Computed values

When Nb-site W at the (11-20) 180° domain boundary in R3c LiNbO3 (for the Y wall, with a charge-+1 defect at (0, 0, 0) in rhombohedral coordinates of the non-polar parent and a wall defect density of 1 per 82 Å²) is calculated with r2SCAN+rVV10, the shortest tungsten bond at the most stable domain-wall position is 1.82 Å, the net Bader charge of W at its preferred position at the wall is 3.16 e, the shortest W bond length in the preferred domain is 1.82 Å and the Q_B(W), lower-energy domain is 3.15 e.